Relaxed structures from a DFT study of the reaction Zn-O + HF → Zn-F + H-O of one molecule with one Zn-O bond in amorphous Zn2SiO4

They can include metastable forms, forms that only their symmetry keeps from distorting, and reference structures, such as a clean host or a free molecule. Many lattices were held, and may come from another functional. Learned potentials proposed many of the starting structures, and made any amorphous part.

A cell of the film after the reaction (1 F, 1 H, 64 O, 16 Si and 32 Zn atoms), relaxed in r2SCAN+rVV10:
114
Lattice="11.0656 0.1353 -0.1049 0.1391 10.9908 -0.0523 -0.1065 -0.0518 11.2857" pbc="T T T"
O 0.828 1.831 0.04
Si 0.815 6.159 0.055
Zn 8.983 7.852 0.074
O 2.388 6.508 0.345
O 9.953 10.24 0.257
O 10.921 7.565 0.424
O 4.53 7.926 0.401
Zn 0.76 9.473 0.434
O 7.54 6.618 0.517
O 6.488 2.364 0.644
O 0.358 4.739 0.669
O 8.728 3.798 0.874
O 3.587 1.454 1.148
Zn 6.356 8.039 1.218
Zn 2.058 2.724 1.437
O 8.019 9.017 1.382
Si 9.155 10.099 1.723
Zn 7.78 5.194 1.84
Zn 3.461 8.258 2.052
O 1.717 9.115 2.088
O 8.497 0.554 2.243
Zn 6.996 1.795 2.417
O 3.059 4.356 2.379
Zn 10.773 4.707 2.451
O 4.767 10.38 2.468
Si 3.896 0.856 2.627
Zn 0.253 7.814 2.685
O 10.22 9.513 2.835
O 0.753 2.973 2.879
O 6.23 5.005 2.872
O 0.958 6.086 2.914
O 9.256 5.696 3.048
O 5.574 8.135 3.003
Zn 4.782 3.849 3.095
O 5.061 1.839 3.281
Si 2.436 5.532 3.347
O 3.381 6.856 3.433
Zn 1.035 10.45 3.434
O 2.608 0.688 3.572
Si 5.53 9.6 3.721
Zn 6.172 6.525 3.984
O 10.818 1.079 4.082
O 6.915 10.272 4.119
Zn 8.92 0.714 4.163
O 7.608 2.238 4.226
O 7.89 7.53 4.35
Si 0.444 2.391 4.383
Si 8.945 6.327 4.516
O 10.533 3.698 4.899
O 2.228 4.951 4.852
O 4.567 9.448 5.051
Zn 5.87 2.01 5.178
O 4.76 3.662 5.226
O 10.342 6.864 5.188
Zn 3.796 7.609 5.22
Zn 8.652 3.397 5.311
Zn 7.939 9.188 5.339
O 1.489 9.842 5.258
O 1.606 2.21 5.526
O 8.226 5.252 5.518
Zn 0.474 5.227 5.587
Zn 2.486 0.461 5.661
O 5.228 6.309 5.691
O 8.997 10.845 5.898
Zn 2.799 3.522 6.117
Si 5.08 4.837 6.347
O 2.228 7.471 6.353
O 6.335 0.747 6.554
Si 1.658 8.981 6.617
Zn 4.992 10.364 6.868
Si 7.882 0.754 6.976
O 3.773 1.187 7.029
O 8.521 2.271 6.979
Zn 10.001 7.54 7.01
O 8.264 8.41 7.138
O 6.262 4.282 7.298
O 3.76 4.774 7.361
O 0.222 8.805 7.426
O 1.014 5.011 7.46
Zn 7.82 5.391 7.462
O 2.744 9.819 7.461
Zn 10.202 10.439 7.68
Zn 2.571 6.273 7.881
O 5.767 9.031 7.929
O 9.62 5.91 7.995
Si 7.096 8.263 8.284
O 8.378 11.009 8.326
Si 10.964 5.178 8.535
Zn 9.545 2.345 8.568
O 6.861 6.682 8.554
Si 3.615 1.279 8.666
O 10.698 0.78 9.007
O 2.049 1.551 9.01
Zn 5.171 4.089 9.02
O 10.58 3.783 9.216
O 3.122 7.478 9.347
Zn 3.178 9.421 9.32
O 4.516 2.401 9.409
O 4.291 10.977 9.468
O 0.59 6.046 9.723
O 7.745 8.731 9.794
Si 0.997 0.827 10.012
O 6.992 4.072 9.992
H 7.173 9.438 10.22
Zn 8.538 0.122 10.318
O 8.626 2.048 10.337
Zn 6.524 5.94 10.293
O 4.573 5.519 10.362
O 1.636 10.306 10.363
Si 3.643 6.783 10.734
F 6.749 10.813 10.85
Zn 4.993 1.166 10.997
Si 7.575 3.052 11.092
Zn 10.348 3.24 11.151

A cell of the film after the reaction (1 F, 1 H, 64 O, 16 Si and 32 Zn atoms), relaxed in r2SCAN+rVV10:
114
Lattice="10.739 0.0169 0.0039 0.0152 11.0686 -0.0798 0.0043 -0.0804 10.8331" pbc="T T T"
O 4.051 7.986 -0.021
Si 3.358 3.758 0.154
O 3.459 0.144 0.333
Si 2.899 6.776 0.311
Zn 6.146 8.144 0.324
O 9.82 9.02 0.257
O 8.166 6.99 0.405
O 9.481 2.921 0.536
O 3.618 5.337 0.51
Si 7.37 0.108 0.721
O 6.375 1.387 0.665
Zn 0.706 2.666 0.847
Zn 10.407 10.754 0.869
Si 9.437 7.742 1.145
Zn 2.857 9.328 1.121
O 10.542 6.537 1.19
O 6.535 9.872 1.161
Zn 4.51 1.211 1.49
O 6.514 4.05 1.534
O 3.63 3.011 1.592
O 8.659 0.316 1.717
Zn 7.404 5.728 1.718
O 2.378 7.419 1.709
O 5.848 6.957 1.795
Zn 8.225 3.096 2.013
O 0.873 4.273 2.093
Si 10.515 5.442 2.406
O 1.158 1.606 2.544
Zn 4.857 4.273 2.541
O 8.994 4.91 2.671
O 9.189 8.153 2.697
O 2.754 10.436 2.671
O 0.162 10.315 2.918
Zn 6.05 9.943 3.039
O 5.388 0.725 3.214
Si 1.447 0.22 3.333
Si 5.253 7.014 3.302
Zn 2.263 6.446 3.449
O 4.101 5.864 3.481
Zn 8.922 10.944 3.517
O 7.777 2.084 3.587
Zn 1.446 3.171 3.592
O 4.794 8.547 3.619
O 0.326 6.166 3.771
Zn 0.096 8.441 3.851
Si 6.224 1.852 4.042
O 5.355 3.208 4.104
O 6.555 6.577 4.169
Zn 8.053 7.874 4.241
Zn 3.308 9.601 4.282
O 7.49 9.758 4.317
O 1.933 8.045 4.632
O 1.868 0.452 4.857
O 10.694 3.348 5.058
O 2.387 3.886 5.139
O 9.49 0.671 5.317
Zn 8.872 2.475 5.296
Zn 9.831 5.179 5.396
O 10.079 9.206 5.532
O 6.448 1.319 5.566
Zn 4.204 3.539 5.592
O 8.812 6.763 5.613
Zn 7.055 5.63 5.747
O 8.147 4.034 6.093
Si 1.12 3.698 6.203
Si 2.372 8.021 6.226
O 3.167 9.5 6.24
Zn 7.111 9.819 6.192
Si 9.895 10.602 6.335
O 3.47 6.835 6.416
O 5.286 4.868 6.593
Zn 2.196 0.349 6.736
O 4.162 1.901 6.784
Zn 10.031 7.619 6.801
O 6.221 8.117 6.809
O 0.54 5.042 6.897
Si 5.649 1.296 6.988
O 1.447 2.522 7.268
O 1.189 7.914 7.267
O 8.583 10.416 7.347
O 5.771 10.819 7.331
O 0.372 10.934 7.322
Si 4.137 5.719 7.418
Zn 4.713 9.273 7.39
Zn 7.195 4 7.791
O 6.55 2.131 8.048
O 3.064 4.682 7.997
O 7.478 6.056 8.022
Si 6.405 7.254 8.19
Zn 3.217 2.652 8.417
Zn 8.008 0.931 8.54
Zn 0.44 1.416 8.599
O 4.961 6.56 8.551
O 2.546 0.657 8.731
O 9.757 7.785 8.695
O 9.454 2.244 8.76
F 3.522 8.93 8.765
Zn 1.246 5.045 8.866
Zn 0.896 8.204 9.22
Zn 8.617 9.176 9.33
Zn 8.886 6.202 9.44
O 6.769 8.311 9.354
O 10.144 4.725 9.538
O 7.693 3.939 9.724
O 4.459 3.125 9.92
Si 9.235 3.426 9.872
O 1.863 6.619 9.916
H 3.898 8.3 9.863
O 8.024 10.871 9.996
Si 2.193 0.011 10.183
O 1.918 3.414 10.29
O 1.646 9.561 10.347
O 0.771 0.817 10.631
Zn 6.239 3.051 10.628

A cell of the film after the reaction (1 F, 1 H, 64 O, 16 Si and 32 Zn atoms), relaxed in r2SCAN+rVV10:
114
Lattice="11.0656 0.1353 -0.1049 0.1391 10.9908 -0.0523 -0.1065 -0.0518 11.2857" pbc="T T T"
Zn 8.966 7.938 -0.055
O 0.857 1.947 0.027
Si 0.795 6.193 0.066
O 2.377 6.533 0.322
O 9.933 10.346 0.26
O 4.528 7.918 0.354
O 7.54 6.669 0.468
O 10.906 7.588 0.451
Zn 0.674 9.528 0.478
O 6.434 2.569 0.747
O 0.405 4.76 0.703
O 8.761 3.817 0.797
Zn 6.366 8.129 1.134
O 3.546 1.522 1.178
Zn 2.049 2.856 1.426
O 8.019 9.071 1.355
Si 9.146 10.156 1.705
Zn 7.775 5.237 1.772
Zn 3.449 8.281 1.999
O 1.709 9.141 2.075
O 8.465 0.598 2.255
Zn 7.001 1.853 2.434
O 3.067 4.42 2.383
Zn 10.772 4.733 2.476
O 4.687 10.42 2.473
Si 3.859 0.911 2.661
Zn 0.217 7.854 2.675
O 10.204 9.568 2.833
O 0.798 3.033 2.914
O 6.244 5.056 2.855
O 0.939 6.131 2.928
O 5.546 8.176 2.932
O 9.224 5.67 3.038
Zn 4.803 3.903 3.068
O 5.043 1.889 3.287
Si 2.419 5.584 3.349
O 3.363 6.908 3.424
Zn 1.03 10.483 3.408
O 2.584 0.742 3.614
Si 5.489 9.62 3.677
Zn 6.127 6.583 3.954
Zn 8.965 0.828 4.122
O 10.856 1.126 4.07
O 6.838 10.338 4.099
O 7.642 2.35 4.209
O 7.87 7.574 4.251
Si 0.472 2.433 4.405
Si 8.904 6.361 4.474
O 10.552 3.745 4.897
O 2.212 5.016 4.862
Zn 5.914 2.116 5.143
O 4.574 9.424 5.053
O 4.755 3.717 5.238
O 10.298 6.905 5.152
Zn 3.707 7.624 5.22
Zn 8 9.252 5.192
O 1.479 9.806 5.205
Zn 8.672 3.494 5.35
O 8.174 5.337 5.522
O 1.608 2.222 5.58
Zn 0.441 5.286 5.593
Zn 2.438 0.439 5.71
O 5.177 6.363 5.686
O 9.012 10.877 5.778
Zn 2.788 3.568 6.069
Si 5.036 4.898 6.363
O 2.172 7.497 6.391
O 6.416 0.867 6.504
Si 1.537 8.991 6.597
Zn 5.261 10.388 6.637
Si 7.983 0.812 6.872
O 8.617 2.32 6.937
O 3.847 1.041 7.016
Zn 9.853 7.589 6.957
O 8.11 8.444 7.002
O 6.222 4.4 7.339
O 3.705 4.775 7.364
Zn 7.698 5.624 7.446
O 0.092 8.808 7.376
O 0.9 5.03 7.48
O 2.48 9.903 7.517
Zn 2.469 6.239 7.888
Zn 10.251 10.455 7.878
O 9.523 6.003 8.013
O 5.938 9.439 8.174
O 8.312 0.108 8.294
Si 7.221 8.463 8.392
Si 3.715 1.162 8.633
Si 10.838 5.222 8.552
O 6.746 6.909 8.6
Zn 9.392 2.297 8.697
O 10.803 0.916 8.959
Zn 5.176 4.023 9.041
O 2.225 1.527 9.122
H 5.128 10.215 9.06
O 10.406 3.839 9.235
O 3.099 7.449 9.313
Zn 2.844 9.356 9.314
O 4.712 2.212 9.366
O 4.289 10.757 9.412
O 0.518 6.06 9.739
O 8.166 8.859 9.677
Si 1.03 0.906 10.038
O 6.989 4.088 9.978
Zn 8.263 10.845 10.248
O 4.542 5.481 10.336
Zn 6.511 5.966 10.258
O 8.408 1.868 10.362
O 1.603 10.373 10.439
Si 3.636 6.767 10.707
F 6.435 10.906 11.038
Si 7.554 3.048 11.084
Zn 4.96 1.357 11.17
Zn 10.351 3.312 11.155

A cell of the film with the gas or its products, at a minimum along the reaction's path (1 F, 1 H, 64 O, 16 Si and 32 Zn atoms), relaxed in r2SCAN+rVV10:
114
Lattice="10.7586 0.0829 0.1027 0.0851 10.853 0.1202 0.1073 0.1251 11.2043" pbc="T T T"
O 0.212 7.702 0.178
O 8.742 3.267 0.278
Zn 0.765 4.344 0.481
Zn 3.331 7.181 0.544
O 5.249 7.737 0.499
Zn 2.35 1.887 0.847
Zn 5.235 1.106 0.898
Zn 6.977 6.945 0.904
O 7.203 0.589 1.09
O 4.371 4.879 1.183
Si 8.245 10.104 1.227
O 2.013 5.923 1.341
O 1.763 0.141 1.487
Si 2.934 9.804 1.513
Si 9.092 3.419 1.833
O 4.444 10.329 1.842
O 7.471 8.833 1.936
O 2.129 3.445 2.023
Zn 5.986 4.112 2.104
O 10.18 4.61 2.089
Si 3.038 4.841 2.131
Zn 0.79 7.424 2.062
Zn 5.511 8.808 2.193
O 9.395 10.371 2.346
O 5.052 2.388 2.408
O 2.487 8.516 2.44
Zn 0.206 0.336 2.55
O 6.717 5.928 2.526
O 9.904 2.128 2.613
O 7.685 3.294 2.664
Zn 7.926 1.318 2.871
Zn 0.525 3.364 3.236
O 3.304 5.232 3.642
O 5.112 7.694 3.741
O 10.447 8.004 3.678
Zn 8.662 8.859 3.728
Si 4.956 1.726 3.871
O 6.348 0.755 3.995
O 3.57 0.925 3.95
Si 6.293 6.583 3.951
Zn 3.22 7.862 4.193
O 1.086 0.282 4.311
O 7.567 7.446 4.633
Si 2.581 0.124 4.984
O 0.603 3.791 5.04
O 1.707 6.974 4.986
O 8.495 10.443 5.002
O 5.111 2.712 5.122
O 6.046 5.453 5.071
Si 0.247 7.667 5.11
Zn 2.123 5.059 5.197
O 3.235 9.472 5.293
Si 7.039 0.271 5.468
O 8.714 4.001 5.622
Zn 10.339 10.977 5.686
Zn 6.814 3.424 5.826
Zn 8.324 5.912 5.804
H 6.956 7.818 5.839
O 10.081 6.694 6.011
O 0.175 9.056 5.971
Si 10.167 3.46 6.203
O 2.735 0.853 6.425
O 7.357 1.541 6.425
O 10.099 1.844 6.39
O 6.015 10.299 6.385
Zn 4.702 5.548 6.546
Zn 3.798 2.507 6.6
O 3.172 4.306 6.596
F 6.456 7.79 6.742
Zn 4.519 9.05 6.76
O 3.834 7.223 7.143
O 5.93 4.289 7.417
O 10.531 4.16 7.641
O 8.098 5.853 7.797
Zn 10.55 6.093 7.796
Zn 8.775 1.521 7.856
Zn 5.758 0.377 8.041
Zn 10.774 9.065 8.004
O 1.695 5.98 8.213
O 4.598 1.909 8.348
Zn 2.136 4.1 8.282
O 9.234 10.211 8.271
Zn 2.762 0.329 8.367
Si 2.746 7.191 8.377
O 1.754 2.246 8.532
Si 7.057 4.749 8.462
O 1.857 8.567 8.516
O 4.385 9.937 8.575
O 7.929 3.446 8.85
O 9.97 7.557 9.04
Zn 7.714 7.225 9.121
O 7.26 0.667 9.296
O 9.9 1.914 9.412
O 7.015 8.948 9.392
Si 8.162 10.1 9.481
Si 0.714 1.677 9.634
Zn 9.689 3.907 9.61
O 6.442 5.635 9.697
O 3.662 6.992 9.748
O 1.237 10.957 9.734
Si 4.429 2.544 9.846
O 3.569 3.925 9.764
Zn 4.937 8.803 10.008
Zn 4.702 5.338 10.385
O 10.682 5.437 10.376
Zn 1.323 9.183 10.363
Zn 7.629 2.251 10.501
Si 10.101 6.958 10.572
O 5.789 2.809 10.725
O 3.754 1.383 10.803
O 8.914 9.958 10.94
O 0.917 2.567 11.013
O 8.571 6.885 11.037
O 3.054 9.237 11.236

A cell of the film with the gas or its products, at a minimum along the reaction's path (1 F, 1 H, 64 O, 16 Si and 32 Zn atoms), relaxed in r2SCAN+rVV10:
114
Lattice="10.7586 0.0829 0.1027 0.0851 10.853 0.1202 0.1073 0.1251 11.2043" pbc="T T T"
Zn 6.778 6.408 0.33
O 5.266 7.652 0.267
O 0.182 7.755 0.251
O 8.731 3.351 0.395
Zn 0.687 4.353 0.623
Zn 3.332 7.204 0.76
Zn 5.359 0.947 0.959
Zn 2.458 1.917 0.964
O 7.339 0.615 1.085
Si 8.412 10.147 1.156
O 4.287 4.927 1.287
O 1.888 5.876 1.483
Si 3.076 9.785 1.611
O 1.94 0.139 1.659
Zn 5.996 3.797 1.747
Zn 5.782 8.701 1.847
O 7.657 8.874 1.809
O 4.616 10.2 1.93
Si 9.071 3.358 1.973
O 6.973 5.504 2.008
Zn 0.756 7.366 2.119
O 2.184 3.416 2.224
O 10.138 4.572 2.258
Si 2.985 4.873 2.274
O 9.584 10.356 2.262
O 4.989 2.263 2.383
O 2.657 8.417 2.469
Zn 0.322 0.336 2.636
O 9.985 2.09 2.68
O 7.674 3.048 2.777
Zn 8.06 1.127 3.056
O 5.559 7.309 3.195
Zn 0.544 3.313 3.356
Si 6.808 6.209 3.462
Zn 8.775 8.81 3.559
O 3.204 5.42 3.751
O 10.663 8.165 3.767
Si 4.92 1.677 3.88
O 6.224 0.633 4.049
O 3.514 0.917 3.985
O 8.045 7.098 4.023
H 5.244 7.494 4.127
Zn 3.005 7.889 4.312
O 1.048 0.4 4.46
O 6.458 5.271 4.721
O 8.498 10.548 4.846
Si 2.553 0.208 5.093
O 5.091 2.72 5.085
O 0.615 3.796 5.158
Si 0.228 7.76 5.246
Zn 2.094 5.077 5.316
O 1.658 7.003 5.329
F 4.662 7.35 5.406
O 3.145 9.525 5.393
Si 6.99 0.152 5.468
Zn 6.814 3.486 5.646
Zn 10.189 0.178 5.675
O 8.725 4.016 5.723
Zn 8.26 5.96 5.71
O 9.948 6.843 6.069
O 0.18 9.156 6.084
Si 10.16 3.498 6.303
O 6.186 9.965 6.426
O 2.833 0.948 6.512
O 7.199 1.439 6.458
O 10.044 1.888 6.522
Zn 3.955 2.601 6.687
O 3.222 4.361 6.678
Zn 4.628 5.721 6.679
Zn 4.417 9.06 6.84
O 5.92 4.415 7.31
O 10.503 4.236 7.729
O 7.896 6.049 7.741
Zn 10.603 6.16 7.738
O 4.064 7.314 7.779
Zn 8.664 1.724 7.908
Zn 5.826 0.418 7.973
O 1.712 6.014 8.131
Zn 10.867 9.205 8.118
O 9.28 10.314 8.213
Zn 2.167 4.131 8.357
Si 6.974 4.868 8.444
Zn 2.775 0.468 8.474
O 4.744 1.99 8.453
O 1.725 2.293 8.62
Si 2.681 7.193 8.65
O 4.4 10.079 8.602
O 1.869 8.615 8.701
O 7.894 3.593 8.863
Zn 7.945 7.472 8.966
O 10.071 7.6 9.024
O 7.317 0.794 9.296
O 7.074 9.092 9.33
Si 8.235 10.233 9.439
O 9.88 2.031 9.524
O 1.134 0.17 9.72
Zn 9.657 4.021 9.671
Si 0.695 1.747 9.752
O 6.309 5.613 9.758
O 3.575 3.864 9.851
Si 4.533 2.562 9.97
Zn 4.944 8.912 9.977
O 3.184 6.766 10.134
Zn 4.522 5.386 10.456
O 10.705 5.485 10.459
Zn 1.338 9.273 10.536
Zn 7.713 2.284 10.588
Si 10.131 7.013 10.58
O 9.056 10.074 10.848
O 3.88 1.37 10.903
O 5.865 2.906 10.907
O 8.565 7.007 10.891
O 0.98 2.586 11.151
O 3.125 9.297 11.305

A cell of the film after the reaction (1 F, 1 H, 64 O, 16 Si and 32 Zn atoms), relaxed in r2SCAN+rVV10:
114
Lattice="10.7586 0.0829 0.1027 0.0851 10.853 0.1202 0.1073 0.1251 11.2043" pbc="T T T"
O 0.208 7.744 0.249
O 5.269 7.664 0.205
O 8.72 3.413 0.352
Zn 6.81 6.439 0.366
Zn 0.728 4.379 0.58
Zn 3.331 7.276 0.728
Zn 5.373 1.075 0.935
Zn 2.417 1.925 0.971
O 7.433 0.666 1.121
Si 8.462 10.161 1.156
O 4.274 4.865 1.287
O 1.874 5.858 1.526
Si 3.117 9.824 1.538
O 1.955 0.142 1.66
Zn 5.789 8.752 1.758
O 7.666 8.914 1.82
O 4.652 10.284 1.835
Si 9.069 3.419 1.923
Zn 5.95 4.023 2.091
Zn 0.808 7.399 2.123
O 10.168 4.592 2.207
O 6.668 5.864 2.194
O 9.721 10.27 2.154
O 2.173 3.397 2.258
Si 2.974 4.856 2.272
O 5.057 2.333 2.441
O 2.744 8.42 2.39
Zn 0.319 0.34 2.62
O 9.898 2.099 2.653
O 7.672 3.249 2.763
Zn 8.006 1.258 3.03
Zn 0.506 3.318 3.337
Zn 8.846 8.843 3.531
O 5.554 7.841 3.556
O 3.287 5.408 3.735
Si 6.646 6.525 3.675
O 10.694 8.178 3.756
Si 4.985 1.67 3.906
O 6.309 0.656 4.001
O 3.579 0.918 4.009
O 8.014 7.231 4.169
Zn 3.248 7.726 4.197
H 5.768 8.474 4.328
O 1.073 0.421 4.417
O 6.319 5.466 4.828
O 8.577 10.517 4.751
Si 2.575 0.14 5.044
O 0.544 3.838 5.13
O 5.179 2.671 5.154
O 1.724 7.006 5.213
Si 0.314 7.786 5.223
Zn 2.1 5.091 5.288
O 3.172 9.46 5.28
Si 7.074 10.695 5.448
Zn 10.213 0.185 5.628
Zn 6.715 3.722 5.629
O 8.636 4.087 5.713
F 4.46 7.167 5.679
O 6.198 9.38 5.699
Zn 8.299 6.07 5.772
O 10.033 6.881 6.086
O 0.266 9.182 6.076
Si 10.081 3.541 6.268
O 9.906 1.923 6.428
O 2.793 0.862 6.487
O 7.077 0.86 6.591
Zn 3.862 2.526 6.639
O 3.194 4.301 6.636
Zn 4.484 8.984 6.719
Zn 4.558 5.677 6.882
O 5.879 4.381 7.403
O 10.465 4.263 7.691
Zn 10.71 6.175 7.731
O 7.864 6.025 7.764
Zn 8.678 1.617 7.9
Zn 5.83 0.491 8.033
O 1.834 6.049 8.03
Zn 0.171 9.129 8.005
O 4.234 7.352 8.145
O 9.336 10.311 8.226
Zn 2.18 4.136 8.343
Zn 2.804 0.392 8.445
O 4.611 1.944 8.421
O 4.509 10.053 8.418
Si 6.969 4.843 8.5
O 1.702 2.313 8.562
O 1.908 8.609 8.746
O 7.901 3.558 8.846
Si 2.713 7.189 8.767
Zn 8.037 7.446 8.96
O 10.112 7.597 9.021
O 7.114 9.058 9.221
O 7.344 0.771 9.335
Si 8.255 10.211 9.422
O 9.889 2.018 9.499
Zn 9.671 4.009 9.625
O 1.157 0.178 9.665
Si 0.71 1.757 9.712
Zn 5.067 8.721 9.708
O 3.575 3.884 9.808
O 6.331 5.558 9.842
Si 4.46 2.535 9.936
O 2.999 6.615 10.257
O 10.75 5.478 10.397
Zn 4.52 5.368 10.506
Zn 7.708 2.312 10.58
Si 10.172 6.999 10.576
Zn 1.316 9.31 10.565
O 5.83 2.782 10.814
O 9.039 10.02 10.835
O 3.776 1.384 10.882
O 8.603 6.961 10.895
O 0.969 2.599 11.119
O 3.134 9.343 11.234

A cell of the film after the reaction (1 F, 1 H, 64 O, 16 Si and 32 Zn atoms), relaxed in r2SCAN+rVV10:
114
Lattice="10.739 0.0169 0.0039 0.0152 11.0686 -0.0798 0.0043 -0.0804 10.8331" pbc="T T T"
O 3.697 0.194 0.071
O 0.991 0.698 0.119
Si 3.427 3.814 0.129
Si 2.967 6.876 0.197
Zn 6.09 8.146 0.233
O 10.076 8.87 0.256
O 3.635 5.411 0.43
O 8.185 6.989 0.466
O 9.59 2.829 0.634
Si 7.318 0.065 0.679
O 6.457 1.432 0.722
Zn 0.847 2.567 0.935
Zn 3.189 9.388 0.913
Zn 10.478 10.64 0.966
O 10.581 6.399 1.121
O 6.42 9.876 1.135
Si 9.529 7.648 1.158
Zn 4.514 1.196 1.483
O 3.764 3.059 1.549
O 8.662 0.138 1.637
O 6.619 4.164 1.578
O 2.498 7.543 1.614
O 5.766 7.053 1.737
Zn 8.25 3.125 2.01
Zn 7.443 5.866 1.958
O 0.989 4.217 2.152
Si 10.694 5.434 2.417
O 3.035 10.473 2.436
Zn 4.924 4.291 2.564
O 1.406 1.636 2.721
O 9.266 8.114 2.68
O 9.174 4.897 2.838
O 0.449 10.284 2.859
Zn 6.067 9.913 3.019
O 5.383 0.695 3.203
Si 1.746 0.155 3.251
Si 5.349 7.029 3.29
Zn 2.431 6.628 3.415
Zn 8.677 11.049 3.444
O 4.195 5.891 3.512
O 7.721 2.068 3.551
Zn 1.479 3.208 3.735
O 0.536 6.313 3.663
Zn 0.253 8.472 3.749
O 4.926 8.515 3.81
O 6.757 6.509 3.951
Si 6.173 1.83 4.051
O 5.28 3.169 4.119
Zn 3.48 9.635 4.246
Zn 8.305 8.02 4.424
O 7.434 9.777 4.369
O 2.08 8.28 4.675
O 2.392 0.155 4.767
Zn 9.43 4.995 4.886
O 9.528 0.727 5.052
O 10.628 3.465 5.133
O 2.337 4.007 5.251
O 9.991 9.165 5.285
Zn 8.779 2.435 5.36
O 6.411 1.283 5.567
Zn 4.151 3.502 5.627
O 8.866 6.621 5.598
Zn 6.968 5.796 5.777
O 7.95 3.989 6.026
Si 10.003 10.605 5.98
Zn 6.758 9.673 6.198
Si 1.018 3.921 6.279
O 3.198 6.675 6.275
Si 2.332 8.053 6.295
O 5.213 4.922 6.552
O 6.589 7.798 6.612
Zn 2.544 0.147 6.742
O 0.565 -0.026 6.832
O 4.108 1.828 6.794
Zn 10.175 7.01 6.91
O 3.286 9.279 6.87
Si 5.601 1.177 6.996
O 0.503 5.259 7.002
O 1.058 8.006 7.24
O 8.772 10.559 7.172
Si 4.029 5.756 7.318
O 5.653 10.703 7.335
O 1.337 2.785 7.37
Zn 7.108 3.929 7.794
O 6.502 2.062 8.028
H 9.406 10.3 7.971
O 3.085 4.741 8.104
Si 6.389 7.243 8.11
Zn 0.426 1.294 8.247
O 7.215 5.86 8.29
O 4.765 6.889 8.28
Zn 3.148 2.732 8.409
Zn 7.929 0.904 8.598
O 2.381 0.831 8.686
O 9.614 7.519 8.725
Zn 3.703 8.721 8.732
O 9.529 2.012 8.88
Zn 1.238 5.043 8.968
F 10.292 10.204 8.986
Zn 0.648 8.268 9.259
O 6.713 8.312 9.266
Zn 8.775 5.968 9.535
Zn 8.613 8.961 9.543
O 10.169 4.581 9.568
O 7.784 3.73 9.737
O 2.127 9.523 9.784
O 4.52 3.195 9.877
Si 9.329 3.249 9.932
O 1.859 6.722 9.853
O 7.848 10.72 9.936
Si 2.291 0.069 10.116
O 1.967 3.394 10.349
O 4.101 7.97 10.559
Zn 6.249 3.102 10.693

A cell of the film after the reaction (1 F, 1 H, 64 O, 16 Si and 32 Zn atoms), relaxed in r2SCAN+rVV10:
114
Lattice="10.7586 0.0829 0.1027 0.0851 10.853 0.1202 0.1073 0.1251 11.2043" pbc="T T T"
O 8.91 3.213 0.225
O 0.232 7.759 0.286
Zn 0.872 4.396 0.393
Zn 3.325 7.178 0.55
O 5.229 7.717 0.619
Zn 2.314 1.876 0.894
Zn 7.018 6.989 0.891
Zn 5.218 1.128 1.009
O 7.181 0.645 1.09
O 4.391 4.867 1.245
O 2.022 5.895 1.303
Si 8.241 10.183 1.306
O 1.741 0.109 1.487
Si 2.93 9.781 1.507
Si 9.235 3.436 1.777
O 4.443 10.304 1.829
O 7.497 8.866 1.928
O 10.282 4.664 2.003
O 2.226 3.437 2.135
Zn 6.061 4.102 2.051
Zn 0.843 7.446 2.122
Si 3.055 4.876 2.166
Zn 5.515 8.797 2.277
O 5.151 2.431 2.523
O 6.719 5.895 2.45
O 2.559 8.48 2.462
O 9.292 10.517 2.526
O 10.073 2.185 2.588
O 7.816 3.334 2.586
Zn 0.233 0.288 2.659
Zn 8.025 1.411 2.859
Zn 0.586 3.461 3.244
O 3.216 5.473 3.645
Zn 8.693 8.796 3.706
O 5.273 7.683 3.829
O 10.593 8.154 3.76
Si 6.444 6.534 3.929
O 3.816 0.815 4.021
O 6.537 0.829 4.025
Si 5.103 1.754 3.979
Zn 3.318 7.682 4.181
O 1.331 0.21 4.25
O 7.827 7.232 4.442
O 0.601 3.993 5.024
O 6.118 5.407 5.044
Si 2.888 10.807 5.056
O 1.715 7.081 5.222
Si 0.344 7.931 5.228
O 8.344 10.091 5.236
O 5.153 2.657 5.292
Zn 2.154 5.16 5.298
O 3.445 9.322 5.284
Si 7.08 0.268 5.515
O 8.747 4.13 5.715
Zn 6.871 3.449 5.872
Zn 8.313 6.05 5.94
Zn 0.351 0.352 5.96
O 0.201 9.323 6.059
Si 10.226 3.637 6.233
O 9.972 7.166 6.217
O 2.648 0.654 6.428
O 7.543 1.548 6.387
O 10.212 2.018 6.414
O 5.907 10.513 6.407
Zn 4.783 5.437 6.498
O 3.234 4.26 6.569
Zn 4.875 8.92 6.748
Zn 8.929 8.954 6.725
Zn 3.658 2.384 6.773
F 7.09 8.146 7.149
O 4.127 7.175 7.178
O 6.067 4.346 7.466
O 10.608 4.374 7.642
Zn 10.759 6.306 7.813
Zn 8.781 1.732 7.874
O 8.216 5.921 7.953
Zn 5.784 0.428 8.138
O 1.881 6.072 8.187
O 1.864 2.367 8.342
Zn 2.269 4.216 8.335
Zn 2.807 10.55 8.32
O 4.723 1.987 8.417
Si 2.98 7.244 8.375
O 9.203 9.796 8.448
Si 7.167 4.785 8.539
O 2.167 8.637 8.48
O 4.597 9.86 8.601
O 8.024 3.457 8.892
H 9.943 8.657 8.868
Zn 7.457 7.324 9.113
O 10.339 7.734 9.147
O 7.425 0.727 9.247
O 10.084 1.933 9.287
O 1.331 0.157 9.538
Si 0.915 1.732 9.479
Zn 9.827 3.925 9.58
Si 8.179 10.117 9.656
O 3.621 3.954 9.824
O 6.512 5.628 9.786
O 3.808 6.975 9.784
O 6.989 9.035 9.813
Si 4.483 2.573 9.916
Zn 4.939 8.863 10.176
Zn 1.295 9.159 10.211
O 10.716 5.531 10.347
Zn 4.77 5.34 10.475
Zn 7.655 2.278 10.566
Si 10.149 7.031 10.642
O 5.845 2.876 10.8
O 3.815 1.439 10.903
O 1.088 2.662 10.863
O 8.59 7.027 10.951
O 9.043 10.123 11.059
O 3.013 9.218 11.226
